Within PBE, ruthenium (Fm-3m) is found to have an elastic constant C44 of 248.9 GPa, a ν (Hill average) of 0.244, a polycrystalline P-wave velocity of 6.803 km s⁻¹, a transverse elastic wave velocity in the polycrystal of 3.957 km s⁻¹ and a Debye temperature from elastic constants of 544.2 K. Experimentally, Ru (hcp, P63/mmc) has a Poisson's ratio of 0.25 (298 K, annealed), a longitudinal speed of sound of 6530 m/s, or 6.53 km/s (293 K) and a transverse speed of sound of 3740 m/s. Experimentally, Ru (hexagonal, P63/mmc) has a Debye temperature of 600 K (approximate).
Within PET-MAD-S 1.6 (machine-learned potential), ζ′-Au5Sn is found to have an elastic constant C44 of 19.52 GPa.